DFT results

crystal & symmetry & theory & result \\
\hline
tetragonal GaPd$_{2}$La$_{2}$ & No. 127 & r²SCAN & volume-specific absorption cross-section σ$_{abs}$/V of a small sphere in H₂O (400–700 nm) 19 μm²/μm³; volume-specific absorption cross-section σ$_{abs}$/V of a small sphere in H₂O (700–1350 nm) 6.3 μm²/μm³ \\
orthorhombic Sr$_{3}$As$_{4}$S$_{9}$ & No. 33 & r²SCAN & mean Bader charge on strontium atoms 1.56 e; mean Bader charge on arsenic atoms 0.90 e; mean Bader charge on sulfur atoms -0.92 e \\